Computed values

1. orthorhombic Mo<sub>4</sub>Ir<sub>2</sub>PtAg in No. 25: DFT (r2SCAN) distance from molybdenum to the furthest atom in its first coordination sphere 2.880 angstrom
2. Ni2CuSn in Fm-3m, -2% biaxial strain in the (111) plane: CHGNet 0.3.0 (machine-learned potential) strain energy per atom 5.122 meV atom⁻¹, average in-plane stress (tensile positive) -3.027 GPa